First-principles data

1. gaseous GeH3(SH), name: (sulfanyl)germane: ωB97M-V//ωB97X-D3(BJ) (remark: not checked against measurements; the ion is at best metastable) electron affinity (adiabatic) -0.14 eV, anion VDE 1.50 eV
2. gaseous SbH(NHMe)2, name: hydridobis(methylamido)antimony: CCSD(T)//ωB97X-D3(BJ) (remark: not checked against measurements; the ion is at best metastable) electron affinity (adiabatic) -0.24 eV, anion VDE 0.86 eV
3. gaseous Re(OH)4, name: tetrahydroxorhenium: CCSD(T)//ωB97X-D3(BJ) (remark: not checked against measurements; a ground state's spin is unsure) electron affinity (adiabatic) 1.69 eV, anion VDE 2.09 eV
4. gaseous 4-MeOC6H4NH2, name: 4-methoxyaniline: B2GP-PLYP-D3(BJ)//ωB97X-D3(BJ) (remark: not checked against measurements; the ion is at best metastable) AEA to a weakly bound anionic complex of fragments -0.50 eV
5. gaseous Si(NiPr2), name: (diisopropylamido)silicon: B2GP-PLYP-D3(BJ)//ωB97X-D3(BJ) (remark: not checked against measurements; a ground state's spin is unsure; more diffuse functions might bind the anion more) electron affinity (adiabatic) 0.05 eV, anion VDE 0.13 eV
6. gaseous BiF2, name: bismuth difluoride: B2GP-PLYP-D3(BJ)//ωB97X-D3(BJ) (remark: not checked against measurements; a ground state's spin is unsure) electron affinity (adiabatic) 1.76 eV, anion VDE 2.82 eV
7. gaseous SiCl2Br2, name: dibromodichlorosilane: r²SCAN-D4//ωB97X-D3(BJ) (remark: not checked against measurements) electron affinity (adiabatic) 1.25 eV, anion VDE 2.91 eV
8. gaseous TiCp(OMe)2, name: (cyclopentadienyl)dimethoxotitanium: PBE0-D3(BJ)//ωB97X-D3(BJ) (remark: not checked against measurements; a ground state's spin is unsure; more diffuse functions might bind the anion more; the ion is at best metastable) electron affinity (adiabatic) -0.17 eV, anion VDE -0.05 eV
9. gaseous (CH3)3CNCHCHNC(CH2)(CH3)2: ωB97M-V//ωB97X-D3(BJ) (remark: not checked against measurements) electron affinity (adiabatic, anion rearranged) 1.86 eV
10. gaseous RuF, name: ruthenium monofluoride: ωB97M-V//ωB97X-D3(BJ) (remark: not checked against measurements; unsure, as CCSD(T) disagrees; includes a large, rough spin-orbit shift) electron affinity (adiabatic) 1.13 eV
11. gaseous BBr, name: boron monobromide: ωB97M-V//ωB97X-D3(BJ) (remark: not checked against measurements) electron affinity (adiabatic) 0.14 eV, anion VDE 0.43 eV
12. gaseous CF3CF=CH2, name: 2,3,3,3-tetrafluoropropene: B2GP-PLYP-D3(BJ)//ωB97X-D3(BJ) (remark: the ion is at best metastable) electron affinity (adiabatic) -0.44 eV
13. gaseous C3H3N2 (SMILES C1=C[N]N=C1): ωB97M-V//ωB97X-D3(BJ) (remark: not checked against measurements) electron affinity (adiabatic) 2.88 eV
14. gaseous ZnEt2(NHMe2), name: (dimethylamine)diethylzinc: B2GP-PLYP-D3(BJ)//ωB97X-D3(BJ) (remark: not checked against measurements; the ion is at best metastable; a dipole-bound anion wouldn't show in this basis) AEA to a weakly bound anionic complex of fragments -0.72 eV
15. gaseous Me-amd, name: the neutral radical of the N,N'-dimethylacetamidinato ligand: r²SCAN-D4//ωB97X-D3(BJ) (remark: this method's mean absolute error is over its lab check's limit) electron affinity (adiabatic) 1.57 eV
16. gaseous SnMe3(NEt2), name: (diethylamido)trimethyltin: r²SCAN-D4//ωB97X-D3(BJ) (remark: not checked against measurements; the ion is at best metastable) electron affinity (adiabatic) -0.26 eV, anion VDE 0.99 eV
17. gaseous Ir(PH3), name: (phosphine)iridium: CCSD(T)//ωB97X-D3(BJ) (remark: not checked against measurements; a ground state's spin is unsure) electron affinity (adiabatic) 0.69 eV, anion VDE 0.76 eV
18. gaseous WO2(OtBu), name: (tert-butoxo)dioxotungsten: ωB97M-V//ωB97X-D3(BJ) (remark: not checked against measurements) electron affinity (adiabatic) 2.08 eV
19. gaseous BMe(NH2), name: amido(methyl)boron: ωB97M-V//ωB97X-D3(BJ) (remark: not checked against measurements; more diffuse functions might bind the anion more) electron affinity (adiabatic) 0.01 eV, anion VDE 0.19 eV
20. gaseous CF3C(OH)CHCO: ωB97M-V//ωB97X-D3(BJ) (remark: not checked against measurements) electron affinity (adiabatic, anion rearranged) 3.54 eV
21. gaseous La(vinyl)2, name: divinyllanthanum: ωB97M-V//ωB97X-D3(BJ) (remark: not checked against measurements) electron affinity (adiabatic) 0.62 eV
22. gaseous Si2H6, name: disilane: CCSD(T)//ωB97X-D3(BJ) (remark: not checked against measurements; the ion is at best metastable) electron affinity (adiabatic) -0.59 eV, anion VDE 0.58 eV
23. gaseous OAc, name: the neutral radical of the acetato ligand: PBE0-D3(BJ)//ωB97X-D3(BJ) (remark: this method's mean absolute error is over its lab check's limit) electron affinity (adiabatic) 3.02 eV
24. gaseous Ni(NMe2), name: (dimethylamido)nickel: B2GP-PLYP-D3(BJ)//ωB97X-D3(BJ) (remark: not checked against measurements; spin-contaminated; an electronic state is unsure; a ground state's spin is unsure) electron affinity (adiabatic) 0.97 eV
25. gaseous SiF2(NH3), name: amminedifluorosilicon: PBE0-D3(BJ)//ωB97X-D3(BJ) (remark: not checked against measurements; the ion is at best metastable; a dipole-bound anion wouldn't show in this basis) AEA to a weakly bound anionic complex of fragments -0.01 eV
26. gaseous Hf(NMe2)(OMe), name: (dimethylamido)(methoxo)hafnium: PBE0-D3(BJ)//ωB97X-D3(BJ) (remark: not checked against measurements; more diffuse functions might bind the anion more) electron affinity (adiabatic) 0.19 eV, anion VDE 0.37 eV
27. gaseous OtBu, name: tert-butoxyl radical: B2GP-PLYP-D3(BJ)//ωB97X-D3(BJ) electron affinity (adiabatic) 1.83 eV
28. gaseous C2H5I, name: iodoethane: CCSD(T)//ωB97X-D3(BJ) (remark: not checked against measurements) AEA to a weakly bound anionic complex of fragments 0.78 eV, anion VDE (anion is a weakly bound complex of fragments) 3.07 eV
29. gaseous nPrSH, name: 1-propanethiol: B2GP-PLYP-D3(BJ)//ωB97X-D3(BJ) (remark: not checked against measurements; the ion is at best metastable) AEA to a weakly bound anionic complex of fragments -0.66 eV, anion VDE (anion is a weakly bound complex of fragments) 2.35 eV
30. gaseous V(OH)2, name: dihydroxovanadium: PBE0-D3(BJ)//ωB97X-D3(BJ) (remark: not checked against measurements; a ground state's spin is unsure) electron affinity (adiabatic) 0.11 eV, anion VDE 0.10 eV
31. gaseous Ge2H6, name: digermane: PBE0-D3(BJ)//ωB97X-D3(BJ) (remark: not checked against measurements; the ion is at best metastable) electron affinity (adiabatic) -0.16 eV, anion VDE 1.16 eV
32. gaseous Te(vinyl)2, name: divinyltellurium: B2GP-PLYP-D3(BJ)//ωB97X-D3(BJ) (remark: not checked against measurements; the ion is at best metastable) electron affinity (adiabatic) -0.33 eV, anion VDE 1.04 eV